Calculated properties

With PBE+D3(BJ), we obtain for a sheet of Ga1 In5 Se6 (remark: doubtful: it includes the strain energy of another functional's geometry) a mixing energy relative to isostructural InSe and GaSe sheets of 5.213 meV atom⁻¹.
Calculations on a sheet of Ga7 In1 Se8 with DFT-PBEsol (remark: doubtful: the cell and its end members may not have kept one structure) yield a mixing energy relative to isostructural InSe and GaSe sheets of 6.826 meV atom⁻¹.